Simulation summary

DFT (LDA) gives simple cubic Sb (initial structure: R-3m) an electronic DOS in a window of about ±0.4 eV centered on the Fermi energy of 0.491 states/eV per atom.